rev-vdW-DF2 run on cyclo-CH2CH2CH2CH2CH2CH2CHCH adsorbed on Ir(211) (remark: this method missed its lab check on binding energies) finished: harmonic free energy of adsorption at 10 Pa (200 °C) = -1.02 eV, harmonic free energy of adsorption at 10 Pa (300 °C) = -0.74 eV, harmonic free energy of adsorption at 10 Pa (400 °C) = -0.46 eV
r²SCAN run on underdense amorphous InGaZnO4 of density 5.53 g/cm³, Ga atom (bonded to 5 O; 2.62 Å from the defect) at interstitial H (charge -1; as H on metal; nearest metals Ga at 1.6 Å, Zn at 2.0 Å, Ga at 2.6 Å, Zn at 3.1 Å and In at 3.2 Å) (remark: such values missed their lab check; a learned potential made the glass; usually not the lowest form at this charge) finished: quadrupole coupling C_Q of ⁷¹Ga = 19.7 MHz, field-gradient asymmetry η = 0.36
r²SCAN+rVV10 run on Nd-doped polar orthorhombic HfO2 (Pca2₁) with Nd on 18.8% of cation sites and charge-compensating vacancies on 4.69% of O sites, σ = 0, single SQS configuration, Hf26Nd6O61 (remark: not checked against measurements; the polar phase is strongly distorted) finished: Hill bulk modulus = 207 GPa, Hill shear modulus = 92 GPa
HSE06 (relaxed in HSE06) run on H_i defect in amorphous Ga-Zn oxide, cation ratio Ga:Zn = 1:5, averaged over samples (remark: a learned potential made the glass; not checked against measurements; the RPA puts such levels lower in energy; some of its traps are shallow in r2SCAN, and may ionise in a larger cell) finished: transition level below conduction band (+1/-1, between each charge's most stable site) = -0.43 eV
HSE06 (partly with r²SCAN force constants) + T-matrix and Boltzmann transport run on zinc-blende GaAs (space group F-43m), interstitial Mg, charge +2, no free-carrier scattering, 1e20 defects/cm³, 300 K, relaxation-time approximation (remark: the same calculation in r2SCAN missed its lab check on dopants that give free carriers; the defect's scattering is probably a little low) finished: phonon frequency (below which 50% of the heat is carried) = 1.5 THz, phonon mean free path (below which 50% of the heat is carried) = 350 nm
transition-state theory on r²SCAN+rVV10 (no better than guessing on published processes) run on clean Ru(0001) vs. SiOCH modelled as methylated a-SiO2 with 2.8 Si-CH3/nm² and 1.4 OH/nm², initial uptake of dicarbonyl(cyclopentadienyl)(ethyl)ruthenium after the inhibitor bis(dimethylamino)dimethylsilane (100 Pa; a full layer wherever it stays), gas-phase precursor at a pressure of 10 Pa (remark: this method missed its lab check on sticking probabilities; first steps on ideal surfaces, not a film's selectivity; one patch of a glass that a learned potential made; the slab may have a lower form; this approach missed its lab check on selectivity; uptake on Ru(0001) may be too high) finished: log10 of the uptake rate on Ru(0001) over that on SiOCH (150 °C) = 12.6, log10 of the uptake rate on Ru(0001) over that on SiOCH (250 °C) = 9.0, log10 of the uptake rate on Ru(0001) over that on SiOCH (350 °C) = 6.7
r²SCAN+rVV10//rev-vdW-DF2 run on reaction MoF6(g) + 3/4 Si2Cl6(g) + 9/4 H2(g) → Mo(s) + 3/2 SiF4(g) + 9/2 HCl(g) (remark: this method missed its lab check, putting depositions too far uphill) finished: electronic reaction energy = -3.07 eV, reaction free energy with each gas at 1 bar (200 °C) = -4.46 eV, reaction free energy with each gas at 1 bar (300 °C) = -4.74 eV, reaction free energy with each gas at 1 bar (400 °C) = -5.02 eV
r²SCAN-D4//ωB97X-D3(BJ) run on gaseous InF2Br, name: bromodifluoroindium (remark: not checked against measurements) finished: vertical ionization energy = 11.51 eV, adiabatic ionization energy = 10.99 eV, vertical electron affinity = 1.36 eV, adiabatic electron affinity = 2.53 eV, anion vertical detachment energy = 3.46 eV
scalar-relativistic r²SCAN run on isolated neutral C–Cr atom pair, minimum-energy electronic state among those found finished: highest occupied orbital energy (0.35 Å apart) = -2.73 eV, highest occupied orbital energy (0.4 Å apart) = -1.67 eV, highest occupied orbital energy (0.45 Å apart) = -1.03 eV, highest occupied orbital energy (0.5 Å apart) = -2.82 eV, highest occupied orbital energy (0.6 Å apart) = -2.91 eV, highest occupied orbital energy (0.7 Å apart) = -3.18 eV
r²SCAN+rVV10 run on MeOH adsorbed on aminated monoclinic HfO2(001), with 3.8 bridging NH2 and 3.8 bridging OH per nm², molecularly adsorbed at 0.95 per nm² (remark: the surface is metastable, as it has a lower form) finished: net Bader charge on the adsorbate = 0.00 e, vacuum level shift on adsorption = -0.51 eV
r²SCAN run on Si (space group Fd-3m, No. 227), tungsten interstitial at the extrinsic Frank partial, Burgers vector 1/3⟨111⟩, line along ⟨110⟩, fault plane (111), core structure: 5/7 ring, with every atom fourfold, one defect per 15.4 Å of line finished: distance from W to its nearest atom (in the bulk, charge 0) = 2.44 Å, Löwdin charge of W (in the bulk, charge 0) = 0.04 e, relaxation volume (in the bulk, charge 0) = 2.5 Å³
RPBE + transition-state theory with r²SCAN vibrations run on PdSi (space group Pnma, No. 62), Pd monovacancy (V_Pd) (remark: the same calculation in r2SCAN missed its lab check on diffusion in compounds) finished: log10 of the defect's own diffusion coefficient in cm²/s at 300 °C (along b) = -14.0